DFT results

## CuSb2 (P-3m1)
r2SCAN+rVV10 results
unscreened Drude ħω_p: 7.56 eV
lowest bare plasma energy over all polarisations: 6.96 eV
lowest-energy plasmon: 15.91 eV
−ε′/ε″ (633 nm): 1.1
solar absorptance of an opaque sample: 21 %
T$_{vis}$ of a 10 nm film: 15 %

## Y3Hf3TaN8 (R-3m)
hybrid DFT (HSE06) results
theoretical band gap in the presence of spin-orbit coupling: 0.00 eV

## Sr$_2$Mg$_5$Al$_5$ (Pmmm)
DFT (r2SCAN) results
ħω_p: 4.89 eV
r.m.s. Fermi speed: 7.47 ×10⁵ m/s
interconnect figure of merit ρλ: 16.4 ×10⁻¹⁶ Ω m²
ω$_p$,min: 4.11 eV
largest principal plasma frequency: 5.37 eV
product of resistivity and electron mean free path along the most favourable axis: 13.7 ×10⁻¹⁶ Ω m²

## Zr$_2$BC (Cmcm)
DFT (r2SCAN) results
reflectance at 450 nm: 42 %
reflectance at 550 nm: 42 %
reflectance at 633 nm: 45 %
reflectance at 650 nm: 46 %

## Ba$_3$P$_3$N$_7$ (P2/c)
DFT (r2SCAN) results
energy separation ΔE to the next valence band: 0.00 eV

## La3Nb2N5Se2 (I4/mmm)
hybrid DFT (HSE06) results
theoretical E$_g$: 0.47 eV

## C12H18NiO4 (P-1)
r2SCAN+SOC results
valence-band spin splitting: 0.00 meV
linear spin-splitting coefficient for holes: 0.00 eV Å
energy separation of the spin-split conduction bands: 0.00 meV
SOC-induced spin-splitting parameter α (conduction band): 0.00 eV Å

## Ni5Al2Ge (I4/mmm)
DFT (r2SCAN) results
Re(ε) at 633 nm: -7.3
imaginary part of the dielectric constant at a wavelength of 633 nm: 18

## Rb$_2$BaNpSe$_4$ (P2/m)
r2SCAN+rVV10 results
magnetization: 0.13 T

## Fr3MnH5 (I4/mcm)
r2SCAN+rVV10 results
in-plane electron effective mass m*$_{ab}$: 3.6 mₑ
c-axis electron effective mass: 4.1 mₑ

## NiPdS$_4$ (C2/c)
r2SCAN+rVV10 results
nearest-neighbour spacing d(S–S): 2.08 Å
first-neighbor distance r(Ni–S): 2.15 Å
first-neighbor distance r(Pd–S): 2.27 Å

## C$_{10}$H$_5$FN$_2$ (P-1)
r2SCAN+rVV10 results
DOS effective mass m$_d$* of the conduction band: 2.9 mₑ
conduction-band effective DOS at 300 K: 1.2e+20 cm^-3
spacing of the two lowest CBs: 0.42 eV
hole effective mass m$_p$*: 3.2 mₑ
density-of-states mass m$_d$* for holes: 3.3 mₑ
effective density of states in the valence band at 300 K: 1.5e+20 cm^-3